First-principles data

According to DFT-LDA, a Mn substitutional on In in InN (1 in 18) has a net spin magnetic moment per cell of 3.926 Bohr magnetons and a maximum local spin moment of 3.661 Bohr magnetons.
According to r2SCAN meta-GGA, a neutral Mg vacancy in Mg2CrCo3S8 (space group R-3m) (28-atom cell) (remark: not the ground state) has a net spin magnetic moment per cell of 4 Bohr magnetons and a maximum local spin moment of 2.811 Bohr magnetons.
According to DFT (PBEsol), a Zn substitutional on Al (site 1 of 4) in Al7Cu4Co3 (space group P4/mmm) (7.14% Zn) (remark: doubtful) has a net spin magnetic moment per cell of 1.376 Bohr magnetons.
At the r2SCAN meta-GGA level, a neutral vacant Na site in UNa4O5 (space group I4/m) (40-atom cell) shows a net spin magnetic moment per cell of 0.998 Bohr magnetons and a maximum local spin moment of 0.083 Bohr magnetons.
According to SCAN+rVV10, a Hf substitutional on Nb in NbCsCl6 (space group R-3m) (1 in 4) has a net spin magnetic moment per cell of 0.998 Bohr magnetons and a maximum local spin moment of 0.098 Bohr magnetons.
According to BEEF-vdW, a Br substitutional on Se in a sheet of Mo2S2SeTe (1 in 6) has a net spin magnetic moment per cell of 1 Bohr magnetons and a maximum local spin moment of 0.343 Bohr magnetons.
According to DFT (PBEsol), an I substitutional on Se in pyrite-type MgSe2 (1 in 16) has a net spin magnetic moment per cell of 0.999 Bohr magnetons and a maximum local spin moment of 0.355 Bohr magnetons.
According to MS0, a neutral vacant P site (site 5 of 6) in Ga3In5P6As2 (space group Pm) (32-atom cell) (remark: doubtful) has a net spin magnetic moment per cell of 0.333 Bohr magnetons and a maximum local spin moment of 0.045 Bohr magnetons.
According to r2SCAN meta-GGA, a neutral vacant Na site in AgNaF6 (space group R-3) (32-atom cell) has a net spin magnetic moment per cell of 0.999 Bohr magnetons and a maximum local spin moment of 0.101 Bohr magnetons.
According to DFT-LDA, a Ge substitutional on Al in Rh2O3(II)-type Al2O3 (1 in 16) has a net spin magnetic moment per cell of 0.976 Bohr magnetons and a maximum local spin moment of 0.340 Bohr magnetons.
At the BEEF-vdW level, a neutral Ca self-interstitial in MnCa2Br6 (space group P-31m) (27-atom cell) shows a net spin magnetic moment per cell of 13 Bohr magnetons and a maximum local spin moment of 4.386 Bohr magnetons.
According to DFT-LDA, a neutral vacant H site in double perovskite AlLiK2H6 (40-atom cell) has a net spin magnetic moment per cell of 1 Bohr magnetons and a maximum local spin moment of 0.075 Bohr magnetons.
According to DFT (PBEsol), a Rh substitutional on Pt in PtSr2H4 (space group I4/mmm) (1 in 5) has a net spin magnetic moment per cell of 1 Bohr magnetons.
According to PBE0-1/3, a Cl substitutional on Se (site 1 of 3) in HgCdSeTe (space group P3m1) (1 in 9) (remark: doubtful) has a net spin magnetic moment per cell of 0.000 Bohr magnetons and a maximum local spin moment of 0.000 Bohr magnetons.
According to DFT-LDA, a neutral vacant As site (4-fold site) in Cd2Mg2KAs3 (space group R-3m) (32-atom cell) (remark: doubtful) has a net spin magnetic moment per cell of 0.455 Bohr magnetons and a maximum local spin moment of 0.079 Bohr magnetons.
At the DFT (PBEsol) level, N substituting for O in SrRuOsO6 (space group P312) (2.78% N) (remark: doubtful: the moment doesn't fit the electron count, so bands are partly filled on this k-mesh) shows a net spin magnetic moment per cell of 0.777 Bohr magnetons and a maximum local spin moment of 0.795 Bohr magnetons.
According to r2SCAN meta-GGA, a Ta substitutional on Ge in cristobalite-like GeSe2 (space group I-42d) (1 in 10) has a net spin magnetic moment per cell of 0.999 Bohr magnetons and a maximum local spin moment of 0.496 Bohr magnetons.
At the r²SCAN+D3(BJ) level, a neutral O vacancy (site 4 of 6) in Mg3CdSn2O6 (space group Pm) (24-atom cell) shows a net spin magnetic moment per cell of 0.000 Bohr magnetons and a maximum local spin moment of 0.000 Bohr magnetons.
At the DFT (PBEsol) level, an Au substitutional on Mg in åkermanite (MgCa2Si2O7) (1 in 4) shows a net spin magnetic moment per cell of 1 Bohr magnetons and a maximum local spin moment of 0.317 Bohr magnetons.
According to DFT (PBEsol), Bi substituting for Be in zinc-blende BeS (space group F-43m) (12.5% Bi) (remark: doubtful) has a net spin magnetic moment per cell of 0.249 Bohr magnetons and a maximum local spin moment of 0.033 Bohr magnetons.
According to MGGAC, a neutral vacant N site in CaSrNI (space group P6_3mc) (32-atom cell) has a net spin magnetic moment per cell of 1.068 Bohr magnetons and a maximum local spin moment of 0.077 Bohr magnetons.
According to AM05, a neutral Ti-on-Nb antisite (6-fold site) in ZnTiNb2O8 (space group P2) (24-atom cell) has a net spin magnetic moment per cell of 1 Bohr magnetons and a maximum local spin moment of 0.358 Bohr magnetons.
At the r2SCAN meta-GGA level, Ce substituting for La in LaAlWO6 (space group P312) (1 in 6) shows a net spin magnetic moment per cell of 1 Bohr magnetons and a maximum local spin moment of 0.960 Bohr magnetons.
According to r2SCAN meta-GGA, a Cd substitutional on Ge in gamma-Mg2GeO4 (1 in 8) has a net spin magnetic moment per cell of 2 Bohr magnetons and a maximum local spin moment of 0.305 Bohr magnetons.
At the DFT (PBEsol) level, a S substitutional on O in CoCdC2O6 (space group R-3) (1 in 24) shows a net spin magnetic moment per cell of 12 Bohr magnetons and a maximum local spin moment of 2.564 Bohr magnetons.
According to r²SCAN+D3(BJ), a neutral interstitial H atom in NbKRb2O4 (space group I-42m) (32-atom cell) (remark: doubtful) has a net spin magnetic moment per cell of 0.185 Bohr magnetons and a maximum local spin moment of 0.006 Bohr magnetons.
According to r²SCAN+D3(BJ), a Hf substitutional on Y in MoY6O12 (space group R-3) (1 in 12) has a net spin magnetic moment per cell of 1 Bohr magnetons.
At the DFT (PBEsol) level, a neutral Cs interstitial in Cs2MoF5 (space group P4/mmm) (32-atom cell) (remark: doubtful) shows a net spin magnetic moment per cell of 0.023 Bohr magnetons and a maximum local spin moment of 2.158 Bohr magnetons.
According to r²SCAN+rVV10, a neutral vacant Sn site in SnAg2RaS4 (space group I222) (32-atom cell) (remark: doubtful: the moment doesn't fit the electron count, so bands are partly filled on this k-mesh) has a net spin magnetic moment per cell of 2.262 Bohr magnetons and a maximum local spin moment of 0.341 Bohr magnetons.
At the SCAN+rVV10 level, a neutral vacant Zn site (site 3 of 4) in Zn4Mg4S7Se (space group Pm) (32-atom cell) shows a net spin magnetic moment per cell of 1.999 Bohr magnetons and a maximum local spin moment of 0.350 Bohr magnetons.
At the mBEEF level, a neutral vacant P site (site 1 of 5) in B6P5As (space group Cm) (24-atom cell) shows a net spin magnetic moment per cell of 0.999 Bohr magnetons and a maximum local spin moment of 0.334 Bohr magnetons.
According to HSE12, a Ta substitutional on Po in PoSbBr (space group P3m1) (1 in 9) has a net spin magnetic moment per cell of 1 Bohr magnetons and a maximum local spin moment of 0.678 Bohr magnetons.